Fe₅V(PO₄)₆ [No. 1]; r2SCAN+U; nearest neighbours (P–O) 1.50 Å; nearest neighbours (V–O) 1.86 Å; nearest neighbours (Fe–O) 1.90 Å